Calculated properties

[rev-vdW-DF2] CdCl2-type NiCl₂, (0001) in-plane biaxial strain of +2%, no out-of-plane cell relaxation (remark: without LO-TO splitting): ω_max(Γ) = 254 cm^-1
[PET-OMat-S (machine-learned potential)] Ag₃Pt (Cmmm): ΔEf = 0.00 eV atom⁻¹
[PBEsol] Nb₂Ti₂HfN₅ (R3̄m), -1.2% uniaxial strain parallel to [112̄0]: cell volume per atom = 10.1 Å³/atom
[SevenNet-0 (machine-learned potential)] Au₂In₂O₃S₃ (C2) (remark: without LO-TO splitting): ω_max(Γ) = 573 cm^-1
[AM05] Tl3Br2I (P-6m2), -0.5% uniaxial strain along [0001]: ⟨ε∞⟩ = 5.477, directionally averaged long-wavelength refractive index = 2.340
[PBEsol] ordered In₁.₅Al₀.₅O₃ (R3): average electron effective mass = 0.21 m₀
[EAM (force field)] Co6Ag (P-3m1): cell volume per atom = 12.1 Å³/atom
[PBEsol] InSc₂Y₂N₅ (Cm): hole conductivity effective mass (directional harmonic mean) = 0.463 m₀